Q: What does binary-encounter-Bethe (BEB) theory on G0W0 levels//ωB97X-D3(BJ) give for gaseous ZnMe2(py) (name: dimethyl(pyridine)zinc) (remark: not checked against measurements)?
A: The electron-impact total ionization cross section (TICS) at 70 eV is 22.4 Å², the electron-impact total ionization cross section (TICS) at 100 eV is 22.1 Å², the electron-impact total ionization cross section (TICS) at 200 eV is 18.3 Å², the electron-impact total ionization cross section (TICS) at 500 eV is 11.2 Å² and the electron-impact total ionization cross section (TICS) at 1000 eV is 7.00 Å².

Task: estimate the rev-vdW-DF2 result for Fe3 supported on 4H-SiC(0001) with one H bonded to every surface Si atom (energetically lowest form found, including reactive binding to the surface) (remark: the same calculation in r2SCAN+rVV10 missed its lab check; it reacts with the surface, and a lower structure may well be missing).
Answer: average adatom–adatom binding energy per atom of the cluster, isolated-adatom reference (positive = attractive) 0.63 eV, formation energy per metal atom (reference: bulk metal) 2.33 eV and binding energy per atom relative to free atoms (positive = bound) 2.70 eV